Compound & Space group & Theory & Volume [Å³/atom] \\
\hline
TiNiH3 & Cmcm & r²SCAN & 7 \\